Calculated properties

Formula & Symmetry & Functional & Result \\
\hline
PdHf$_{2}$Sb$_{3}$ & P$\bar{4}$m2, no. 115 & PBEsol & elastic shear modulus 39 GPa; Young's modulus E 106 GPa \\
Sr2ZnO3 & C2/c & HSE06 & net magnetic moment μ 0.00 μ_B/atom \\